Simulation summary

O4 Pb1 Sn1 (#18) by r²SCAN+rVV10 → formation energy -1.46 eV/atom
Mg3Nb2O8 (Cmce) by DFT-r2SCAN → electronic permittivity 3.41, lowest optical vibration at Γ 104 cm⁻¹, highest vibration at Γ, with the longitudinal shift 891 cm⁻¹